First-principles data

full-Heusler SnVNi2 by PBEsol => a 5.962 Å [measured: a = 6.04 Å (L2_1)]
berndtite (SnS2) (P-3m1), on the r2SCAN+rVV10 structure by diffusion Monte Carlo => atomization energy per atom 3.62 eV atom⁻¹ [measured: cohesive energy 3.49 eV per atom (heats of formation)]
antiperovskite Ni3MgC by revPBE+D3 => spin moment of nickel 0.00 Bohr magnetons
α-CaF2 by r2SCAN0 => shear modulus (isotropic average) 46.5 GPa, aggregate Young's modulus 119 GPa, isotropic Poisson ratio ν 0.285, C11 177 GPa, C12 50.1 GPa, C13 50.1 GPa [measured: shear modulus 44.4 GPa (fluorite), Young's modulus 110 GPa (295.5 K, Hill average of single-crystal constants), Poisson's ratio 0.29 (fluorite, isotropic polycrystal average), C11 164.2 GPa (298 K, adiabatic), C12 47 GPa (single crystal, 298 K)]